When In2AlBAs4 [Amm2] (at 3 GPa) is calculated with DFT-r2SCAN, the longest distance from B to its first shell of neighbours is 2.281 Å and the change in volume is -3.821 %.
We ran DFT (LDA) on Zn6Se2TeS3 [P1] and found that its computed band gap is 1.2 eV.
When triclinic CuAuCdGeS3Te [P1, No. 1] is calculated with DFT-HSE06, the longest distance from Cu to its first shell of neighbours is 2.629 Å.
We ran optB86b-vdW on hexagonal ZrNbN2 [P-6, No. 174] and found that its volume is 12 Å³/atom.
When BaAuGe [P-6m2] is calculated with PET-OMat-S (machine-learned potential), the volume is 29 Å³/atom.
We ran DFT-r2SCAN on brannerite-type copper(II) metavanadate [C2/m, No. 12] (remark: doubtful: the cells may differ in a second way, such as a distortion that only some of them made, so their differences needn't come from the stated change) and found that its volume is 11 Å³/atom.
When monoclinic Ba2SrCaSe4 [P2/m, No. 10] (same cell size and shape as Ba2SrCaTe4) is calculated with DD-r2SCANH, the computed smallest direct gap is 3.841 eV.
We ran DFT-HSE06 on rhombohedral Au8SF6 [R-3, No. 148] and found that its computed smallest direct gap is 1.636 eV.